{"formula": "cubic Zr4Co7Ge6", "sg": "Im-3m, No. 229", "xc": "optB86b-vdW", "electronic DOS in a window of about ±0.4 eV centered on the Fermi energy [states/eV per atom]": 0.562}
{"formula": "GaMnIr2", "sg": "P4/mmm", "case": "spins parallel", "xc": "DFT-r2SCAN", "electronic DOS in a window of about ±0.4 eV centered on the Fermi energy [states/eV per atom]": 0.417, "largest on-site spin moment [μ_B]": 3.673}
{"formula": "triclinic ScICl", "sg": "P1, No. 1", "xc": "DFT (LDA)", "remark": "doubtful: the average over energy may be far from the value at the Fermi level itself, and can even change the other way", "electronic DOS in a window of about ±0.4 eV centered on the Fermi energy [states/eV per atom]": 0.690}
{"formula": "ZrCo6Si6", "sg": "P6/mmm", "case": "+2.25% shear strain between [1-100] and [0001]", "xc": "PBEsol+SOC", "electronic DOS in a window of about ±0.4 eV centered on the Fermi energy [states/eV per atom]": 0.645}
{"formula": "monoclinic HfZrV2Se8", "sg": "P2/m, No. 10", "case": "pressurized to 2 GPa", "xc": "rev-vdW-DF2", "electronic DOS in a window of about ±0.4 eV centered on the Fermi energy [states/eV per atom]": 0.514, "spin polarization around the Fermi energy [%]": 51.90, "largest on-site spin moment [μ_B]": 1.180}
{"formula": "Fe10CoNi", "sg": "P-1", "xc": "MS-B86bl", "electronic DOS in a window of about ±0.4 eV centered on the Fermi energy [states/eV per atom]": 0.613, "spin polarization around the Fermi energy [%]": -31.54, "largest on-site spin moment [μ_B]": 2.678}
{"formula": "trigonal Ba3Sc2ZrO9", "sg": "P-3m1, No. 164", "xc": "DFT-PBEsol", "electronic DOS in a window of about ±0.4 eV centered on the Fermi energy [states/eV per atom]": 0.804}
{"formula": "orthorhombic Zr2TiV6Mn3", "sg": "Immm, No. 71", "case": "+1% strain along the [001] axis, no transverse cell relaxation", "xc": "HSEsol", "electronic DOS in a window of about ±0.4 eV centered on the Fermi energy [states/eV per atom]": 0.752}
{"formula": "monoclinic CeAs5", "sg": "P21/m, No. 11", "xc": "DFT-HSE06", "electronic DOS in a window of about ±0.4 eV centered on the Fermi energy [states/eV per atom]": 0.163, "spin polarization around the Fermi energy [%]": 5.91, "largest on-site spin moment [μ_B]": 0.974}
{"formula": "AlB2-type TaB2", "sg": "P6/mmm, No. 191", "xc": "DFT-HSE06", "electronic DOS in a window of about ±0.4 eV centered on the Fermi energy [states/eV per atom]": 0.284}
{"formula": "Nb8AlCo3Mo4", "sg": "Pm-3m", "xc": "TPSS", "electronic DOS in a window of about ±0.4 eV centered on the Fermi energy [states/eV per atom]": 0.746, "spin polarization around the Fermi energy [%]": 17.39, "largest on-site spin moment [μ_B]": 1.045}
{"formula": "cubic LiAg2F4", "sg": "Fd-3m, No. 227", "xc": "WC", "electronic DOS in a window of about ±0.4 eV centered on the Fermi energy [states/eV per atom]": 1.400}